First-principles data

Within PET-MAD-S 1.6 (machine-learned potential), tetragonal Cs2AgBiI2Br4 (space group I4/mmm, #139) is found to have a highest phonon frequency at q = 0 for the cell used in the calculation of 159.2 cm^-1. Within MACE-MPA-0 (machine-learned potential), orthorhombic AgPtCuAl5 (space group Cmcm, #63) is found to have a highest phonon frequency at q = 0 for the cell used in the calculation of 325.9 cm^-1 and an excess enthalpy over a mechanical mixture of Cmmm Ag2CuAl5 and Cmmm Pt2CuAl5 of 0.609 meV atom⁻¹. cubic Mo3Sb (space group Pm-3n, #223) was studied in SG4, where its highest phonon frequency at q = 0 for the cell used in the calculation equals 247.6 cm^-1, its VRH Poisson's ratio equals 0.311, its polycrystalline longitudinal elastic wave velocity v_l equals 6.042 km/s, its transverse sound velocity v_t of the polycrystalline aggregate equals 3.167 km/s and its Debye temperature from elastic constants equals 416.7 K. tetragonal Ge (space group I4/mmm, #139) was studied in Tersoff (force field), where its highest phonon frequency at q = 0 for the cell used in the calculation equals 364.1 cm^-1. LaLu3Al4O12 (space group Im-3m) was studied in MACE-MPA-0 (machine-learned potential), where its highest phonon frequency at q = 0 for the cell used in the calculation equals 813.1 cm^-1. cubic Cd4TeSe3 (space group P-43m, #215) was studied in bond-order (force field), where its highest phonon frequency at q = 0 for the cell used in the calculation equals 223.2 cm^-1 and its excess enthalpy over a mechanical mixture of F-43m CdSe and F-43m CdTe equals 4.681 meV atom⁻¹. tetragonal Zn4Cd2SnO8 (space group I4/mmm, #139) was studied in SevenNet-l3i5 (machine-learned potential), where its highest phonon frequency at q = 0 for the cell used in the calculation equals 540.0 cm^-1. Within SevenNet-l3i5 (machine-learned potential), monoclinic Y2Sc6AlGaN10 (space group C2, #5) is found to have a highest phonon frequency at q = 0 for the cell used in the calculation of 654.4 cm^-1. orthorhombic KRbTiBrCl5 (space group Imm2, #44) was studied in PET-OMat-S (machine-learned potential), where its highest phonon frequency at q = 0 for the cell used in the calculation equals 319.8 cm^-1. Within MACE-MPA-0 (machine-learned potential), monoclinic Ba2CuAu3P8 (space group C2, #5) is found to have a highest phonon frequency at q = 0 for the cell used in the calculation of 367.9 cm^-1 and an excess enthalpy over a mechanical mixture of Fddd BaAu2P4 and Fddd BaCu2P4 of 2.575 meV atom⁻¹. Within SevenNet-0 (machine-learned potential), NbV3O8 (space group C2/m) is found to have a highest phonon frequency at q = 0 for the cell used in the calculation of 803.3 cm^-1. orthorhombic Zr3TiO8 (space group Immm, #71) was studied in PBEsol, where its highest phonon frequency at q = 0 for the cell used in the calculation equals 779.0 cm^-1. Within PET-OMat-S (machine-learned potential), Pb5SnSe5S (space group Pm) is found to have a highest phonon frequency at q = 0 for the cell used in the calculation of 172.7 cm^-1 and an excess enthalpy over a mechanical mixture of P2/m Pb5SnS6 and P2/m Pb5SnSe6 of 4.148 meV atom⁻¹. Within MACE-MPA-0 (machine-learned potential), Ta3Nb2Te4 (space group Cm) is found to have a highest phonon frequency at q = 0 for the cell used in the calculation of 194.1 cm^-1. monoclinic ZnCdSb2Te4Cl2 (space group C2/m, #12) was studied in PET-MAD-S 1.6 (machine-learned potential), where its highest phonon frequency at q = 0 for the cell used in the calculation equals 211.4 cm^-1. Within MACE-MPA-0 (machine-learned potential), trigonal Ca3Cu6As3Sb2P (space group P31m, #157) is found to have a highest phonon frequency at q = 0 for the cell used in the calculation of 290.3 cm^-1. Within SevenNet-0 (machine-learned potential), orthorhombic Mn4FeNi3Ge4 (space group Imm2, #44) is found to have a highest phonon frequency at q = 0 for the cell used in the calculation of 265.3 cm^-1 and an excess enthalpy over a mechanical mixture of P63/mmc MnFeGe and P63/mmc MnNiGe of -11.16 meV atom⁻¹. Within MACE-MPA-0 (machine-learned potential), monoclinic LuScMnFe3C4 (space group C2, #5) is found to have a highest phonon frequency at q = 0 for the cell used in the calculation of 764.3 cm^-1 and an excess enthalpy over a mechanical mixture of F222 LuScMn4C4 and F222 LuScFe4C4 of 1.508 meV atom⁻¹. Within PET-OMAD-S (machine-learned potential), monoclinic Hg2Al7InSb8Te2 (space group Pm, #6) is found to have a highest phonon frequency at q = 0 for the cell used in the calculation of 324.5 cm^-1 and an excess enthalpy over a mechanical mixture of R3m HgIn4Sb4Te and R3m HgAl4Sb4Te of 2.097 meV atom⁻¹. orthorhombic MoAl3Cu2 (space group Imm2, #44) was studied in EAM (force field) (remark: doubtful: it relaxed to a cell whose proportions differ from the given one's by over 8%), where its highest phonon frequency at q = 0 for the cell used in the calculation equals 299.1 cm^-1 and its excess enthalpy over a mechanical mixture of R32 MoAl5 and R32 MoCu5 equals -84.46 meV atom⁻¹. Within MACE-MPA-0 (machine-learned potential), tetragonal Au2LiPO4 (space group I-4, #82) is found to have a highest phonon frequency at q = 0 for the cell used in the calculation of 884.0 cm^-1. rhombohedral U2SO3Cl4 (space group R3m, #160) was studied in rVV10, where its highest phonon frequency at q = 0 for the cell used in the calculation equals 939.8 cm^-1. Within Hartree-Fock, NaAg3ZrSeS3 (space group R3m) is found to have a highest phonon frequency at q = 0 for the cell used in the calculation of 373.5 cm^-1 and an excess enthalpy over a mechanical mixture of P-43m NaAg3ZrSe4 and P-43m NaAg3ZrS4 of -0.645 meV atom⁻¹. Within SOGGA, orthorhombic CaCu2SiSe4 (space group I222, #23) is found to have a highest phonon frequency at q = 0 for the cell used in the calculation of 411.9 cm^-1.